DFT results

[r²SCAN] Al-doped Ge (Fd-3m, 3.4×10²⁰ cm⁻³, 0.781 at.% substitutional Al), periodic charge-neutral doping, pristine r2SCAN lattice constants (remark: not checked against measurements): theoretical band gap change due to dopant-induced lattice strain alone = -0.002 eV
[r²SCAN] Fd-3m Ge with [Sb_Ge] = 1.4×10²¹ cm⁻³ (3.12% of lattice sites), periodic charge-neutral doping, pristine r2SCAN lattice constants (remark: not checked against measurements; rough, as the carriers share unlike valleys): theoretical band gap change due to dopant-induced lattice strain alone = -0.075 eV
[r²SCAN] P-doped Ge (Fd-3m, 6.8×10²⁰ cm⁻³, 1.56 at.% substitutional P), periodic charge-neutral doping, pristine r2SCAN lattice constants (remark: not checked against measurements; rough, as the carriers share unlike valleys): theoretical band gap change due to dopant-induced lattice strain alone = -0.006 eV
[r²SCAN] GaAs:Sn (F-43m, N_Sn = 8.1×10²⁰ cm⁻³, 3.7% of Ga sites), periodic charge-neutral doping, pristine r2SCAN lattice constants (remark: not checked against measurements; rough, as the carriers share unlike valleys): theoretical band gap change due to dopant-induced lattice strain alone = -0.128 eV
[r²SCAN] GaAs:Si (F-43m, N_Si = 3.4×10²⁰ cm⁻³, 1.56% of As sites), periodic charge-neutral doping, pristine r2SCAN lattice constants (remark: not checked against measurements): theoretical band gap change due to dopant-induced lattice strain alone = 0.004 eV
[r²SCAN] Fd-3m Ge with [Al_Ge] = 1.4×10²¹ cm⁻³ (3.12% of lattice sites), periodic charge-neutral doping, pristine r2SCAN lattice constants (remark: not checked against measurements): theoretical band gap change due to dopant-induced lattice strain alone = -0.009 eV